First-principles data

* Fe5Ge (P-3m1, No. 164): PBEsol+DMFT maximum long-time d-shell magnetic moment in the paramagnetic phase 2.350 Bohr magnetons, largest unscreened (instantaneous) d-shell local moment 2.626 Bohr magnetons
* Ta2VFe (P4/mmm, No. 123): PBEsol+DMFT maximum long-time d-shell magnetic moment in the paramagnetic phase 0.355 Bohr magnetons, largest unscreened (instantaneous) d-shell local moment 1.848 Bohr magnetons